First-principles data

orthorhombic ScGa2AlN4 (Amm2, #38), uniaxial strain ∥ [100]: -0.75%; PBEsol; computed minimum direct band gap 2.614 eV
triclinic CsSnGaF6 (P1, #1), uniaxial strain ∥ [001]: -2.4%; CAM-B3LYP (remark: doubtful: this method may have relaxed the cell to another structure than the given one); computed minimum direct band gap 9.158 eV